{"compound": "ordered SrHf0.5Ti0.5O3", "space_group": "No. 123", "method": "PBEsol", "formation enthalpy [eV atom⁻¹]": -3.3}
{"compound": "HfSiC2", "space_group": "P3m1", "method": "PET-OMAD-S (machine-learned potential)", "formation enthalpy [eV atom⁻¹]": -0.1}
{"compound": "CaZrAs2Si2", "space_group": "Imm2", "method": "PBE", "formation enthalpy [eV atom⁻¹]": -0.3}
{"compound": "iron nickel oxide (FeNiO2)", "space_group": "No. 123", "method": "PBE", "formation enthalpy [eV atom⁻¹]": -0.7}
{"compound": "Ni5AuSn2", "space_group": "Amm2", "method": "PBEsol", "formation enthalpy [eV atom⁻¹]": -0.2}
{"compound": "Ge3Si5", "space_group": "P3m1", "method": "PET-OMAD-S (machine-learned potential)", "formation enthalpy [eV atom⁻¹]": 0.0}
{"compound": "ordered Sc0.5Al0.5N", "space_group": "No. 33", "method": "PBE", "formation enthalpy [eV atom⁻¹]": -1.5}
{"compound": "ordered Mg0.25Zn0.75S0.5Te0.5", "space_group": "No. 156", "method": "PBEsol", "remark": "doubtful: it includes the strain energy of another functional's geometry", "formation enthalpy [eV atom⁻¹]": -0.7}
{"compound": "SnVGe2", "space_group": "P-4m2", "method": "LAK", "formation enthalpy [eV atom⁻¹]": 0.5}
{"compound": "calcium scandium iron oxide (CaSc2FeO6)", "space_group": "No. 148", "method": "PBEsol", "formation enthalpy [eV atom⁻¹]": -2.7}
{"compound": "TiIn3O6", "space_group": "R3", "method": "LDA", "remark": "doubtful: it includes the strain energy of another functional's geometry", "formation enthalpy [eV atom⁻¹]": -2.1}
{"compound": "ordered Ta0.5Nb0.5Co3", "space_group": "No. 187", "method": "LDA", "formation enthalpy [eV atom⁻¹]": -0.3}